Simulation summary

Q: What does r2SCAN give for Ca3CuZn8 in R3m?
A: The V_zz at the Cu nucleus is -0.78 ×10²¹ V/m², the Cu-site field-gradient asymmetry parameter is 0.00, the Cu quadrupolar coupling magnitude is 4.16 MHz and the frequency of the uppermost Cu NQR line is 2.08 MHz.